{"formula": "Mg3ZnO4", "sg": "P-43m", "xc": "DFT (r2SCAN)", "highest longitudinal piezoelectric constant e [C/m²]": 0.89, "longitudinal d_max [pC/N]": 5.5, "maximum piezoelectric strain constant in shear [pC/N]": 9.5, "absolute value of the hydrostatic piezoelectric charge coefficient [pC/N]": 0.0, "effective g33 along the optimum direction [mV m/N]": 87.1, "(k_t²)_max [%]": 5.6}
{"formula": "InS", "sg": "R3m", "xc": "r2SCAN+rVV10 and r2SCAN", "highest longitudinal piezoelectric constant e [C/m²]": 0.04, "longitudinal d_max [pC/N]": 1.6, "maximum piezoelectric strain constant in shear [pC/N]": 3.9, "absolute value of the hydrostatic piezoelectric charge coefficient [pC/N]": 0.2, "effective g33 along the optimum direction [mV m/N]": 20.3, "(k_t²)_max [%]": 0.0}
{"formula": "C2H2CaO4", "sg": "P43212", "xc": "r2SCAN+rVV10 and r2SCAN", "highest longitudinal piezoelectric constant e [C/m²]": 0.00, "longitudinal d_max [pC/N]": 0.0, "maximum piezoelectric strain constant in shear [pC/N]": 4.4, "absolute value of the hydrostatic piezoelectric charge coefficient [pC/N]": 0.0, "effective g33 along the optimum direction [mV m/N]": 0.0, "(k_t²)_max [%]": 0.0}
{"formula": "wurtzite CuI", "xc": "r2SCAN+rVV10 and r2SCAN", "highest longitudinal piezoelectric constant e [C/m²]": 0.10, "longitudinal d_max [pC/N]": 2.2, "maximum piezoelectric strain constant in shear [pC/N]": 3.6, "absolute value of the hydrostatic piezoelectric charge coefficient [pC/N]": 0.5, "effective g33 along the optimum direction [mV m/N]": 36.1, "(k_t²)_max [%]": 0.2}
{"formula": "Ti2Ru3Sb2 (titanium ruthenium antimonide)", "sg": "R3m", "xc": "DFT (r2SCAN)", "highest longitudinal piezoelectric constant e [C/m²]": 1.24, "longitudinal d_max [pC/N]": 6.9, "maximum piezoelectric strain constant in shear [pC/N]": 12.9, "absolute value of the hydrostatic piezoelectric charge coefficient [pC/N]": 0.8, "effective g33 along the optimum direction [mV m/N]": 15.5, "(k_t²)_max [%]": 1.1}
{"formula": "Sc2Zr8O19 (scandium zirconium oxide)", "sg": "P-4m2", "xc": "DFT (r2SCAN)", "highest longitudinal piezoelectric constant e [C/m²]": 0.62, "longitudinal d_max [pC/N]": 7.3, "maximum piezoelectric strain constant in shear [pC/N]": 19.1, "absolute value of the hydrostatic piezoelectric charge coefficient [pC/N]": 0.0, "effective g33 along the optimum direction [mV m/N]": 18.5, "(k_t²)_max [%]": 0.3}
{"formula": "Mg2FeRuO6 (magnesium iron ruthenium oxide)", "sg": "R3", "xc": "r2SCAN+U and HSE06", "highest longitudinal piezoelectric constant e [C/m²]": 1.44, "longitudinal d_max [pC/N]": 7.4, "maximum piezoelectric strain constant in shear [pC/N]": 14.5, "absolute value of the hydrostatic piezoelectric charge coefficient [pC/N]": 3.5, "effective g33 along the optimum direction [mV m/N]": 39.4, "(k_t²)_max [%]": 4.0}
{"formula": "CaBi2HfO6 (calcium bismuth hafnium oxide)", "sg": "R3", "xc": "DFT (r2SCAN)", "highest longitudinal piezoelectric constant e [C/m²]": 4.67, "absolute value of the hydrostatic piezoelectric charge coefficient [pC/N]": 40.1, "effective g33 along the optimum direction [mV m/N]": 154, "(k_t²)_max [%]": 47.0, "k²_max (thickness-shear mode) [%]": 74.7, "highest e31,f under substrate clamping [C/m²]": 7.24}
{"formula": "C16H8O10V2", "sg": "I4122", "xc": "r2SCAN+rVV10 and HSE06", "highest longitudinal piezoelectric constant e [C/m²]": 0.00, "longitudinal d_max [pC/N]": 0.0, "maximum piezoelectric strain constant in shear [pC/N]": 1.8, "absolute value of the hydrostatic piezoelectric charge coefficient [pC/N]": 0.0, "effective g33 along the optimum direction [mV m/N]": 0.0, "(k_t²)_max [%]": 0.0}
{"formula": "Ba3V2S7", "sg": "P63", "xc": "r2SCAN+rVV10 and PBEsol+U", "highest longitudinal piezoelectric constant e [C/m²]": 0.23, "longitudinal d_max [pC/N]": 6.8, "maximum piezoelectric strain constant in shear [pC/N]": 9.8, "absolute value of the hydrostatic piezoelectric charge coefficient [pC/N]": 2.9, "effective g33 along the optimum direction [mV m/N]": 42.5, "(k_t²)_max [%]": 0.5}
{"formula": "ordered W0.25Mo0.75Se2", "sg": "P-6m2", "xc": "r2SCAN+rVV10 and r2SCAN", "highest longitudinal piezoelectric constant e [C/m²]": 0.04, "longitudinal d_max [pC/N]": 0.3, "maximum piezoelectric strain constant in shear [pC/N]": 0.6, "absolute value of the hydrostatic piezoelectric charge coefficient [pC/N]": 0.0, "effective g33 along the optimum direction [mV m/N]": 2.2, "(k_t²)_max [%]": 0.0}
{"formula": "trigonal KLiSO4", "xc": "DFT (r2SCAN)", "highest longitudinal piezoelectric constant e [C/m²]": 0.21, "absolute value of the hydrostatic piezoelectric charge coefficient [pC/N]": 0.9, "(k_t²)_max [%]": 1.1, "k²_max (thickness-shear mode) [%]": 2.6, "highest e31,f under substrate clamping [C/m²]": 0.18, "largest energy harvesting figure of merit e31,f²/ε [GPa]": 0.69}
{"formula": "Na3ReO5", "sg": "P3121", "xc": "DFT (r2SCAN)", "highest longitudinal piezoelectric constant e [C/m²]": 0.37, "longitudinal d_max [pC/N]": 7.5, "maximum piezoelectric strain constant in shear [pC/N]": 15.4, "absolute value of the hydrostatic piezoelectric charge coefficient [pC/N]": 0.0, "effective g33 along the optimum direction [mV m/N]": 88.0, "(k_t²)_max [%]": 1.9}
{"formula": "Ag3CrO4F", "sg": "P-43m", "xc": "DFT (r2SCAN)", "highest longitudinal piezoelectric constant e [C/m²]": 0.76, "longitudinal d_max [pC/N]": 49.6, "maximum piezoelectric strain constant in shear [pC/N]": 86.0, "absolute value of the hydrostatic piezoelectric charge coefficient [pC/N]": 0.0, "effective g33 along the optimum direction [mV m/N]": 326, "(k_t²)_max [%]": 6.6}
{"formula": "Ti-Rh-Sn compound TiRhSn", "sg": "Cm", "xc": "DFT (r2SCAN)", "highest longitudinal piezoelectric constant e [C/m²]": 1.59, "longitudinal d_max [pC/N]": 11.5, "maximum piezoelectric strain constant in shear [pC/N]": 22.1, "absolute value of the hydrostatic piezoelectric charge coefficient [pC/N]": 3.4, "effective g33 along the optimum direction [mV m/N]": 34.6, "(k_t²)_max [%]": 3.3}
{"formula": "SrAg2GeS4", "sg": "I222", "xc": "DFT (r2SCAN)", "highest longitudinal piezoelectric constant e [C/m²]": 0.11, "longitudinal d_max [pC/N]": 2.9, "maximum piezoelectric strain constant in shear [pC/N]": 8.9, "absolute value of the hydrostatic piezoelectric charge coefficient [pC/N]": 0.0, "effective g33 along the optimum direction [mV m/N]": 25.5, "(k_t²)_max [%]": 0.1}